First-principles data

GaInZnO4 (R3m, No. 160), point defect Fe_i; r2SCAN with HSE06 band edges (remark: a lower state may be missing; a further charge may be stable); lower end of the stable charge-state range 0.00 e
molybdenite (MoS2) (P63/mmc, No. 194), point defect As_Mo; HSE06 (remark: a charge may not be stable; this method missed its lab check); lower end of the stable charge-state range -2 e
alpha-Si3N4, point defect Ta_Si, 6c Wyckoff site, 4 N neighbors, mean distance 1.74 Å; DD-RSH-CAM (remark: a charge may not be stable; the carriers may be the host's own; this method missed its lab check); lower end of the stable charge-state range -5 e
3C-SiC (F-43m), Ti on C's site; DD-RSH-CAM (remark: a lower state may be missing; this method missed its lab check); lower end of the stable charge-state range 0.00 e
o-HfO2 (Pca21, No. 29), point defect N_O, Wyckoff 4a site, coordinated by 3 Hf and 1 O, mean neighbour distance 2.21 Å; HSE06 (remark: a further charge may be stable; not checked against measurements); lower end of the stable charge-state range -1 e